Calculated properties

Crystal; System; Functional; Remark; ε(+1/0) above the β-Ga₂O₃ valence band maximum [eV]
O monovacancy close to the am-Al₂O₃/beta-Ga₂O₃(2̄01) heterointerface; 1.0 Å into the a-Al₂O₃ from interface 2; r2SCAN; "one site in one model; one charge is only metastable; the same calculation in HSE06 missed its lab check"; 3.23